Calculated properties

According to DFT-r2SCAN, Li diffusing by the vacancy mechanism in platinum dialuminide [Fm3̄m] (on Al's site, paired with a vacancy of Al) has a Bader charge of Li (in the lowest state) of 0.86 e, a magnetic moment of Li (in the lowest state) of 0 μB, a relaxation volume (in the lowest state) of -4.1 Å³, a shortest Li-Pt distance (in the lowest state) of 2.60 Å and a shortest Li-Al distance (in the lowest state) of 2.94 Å.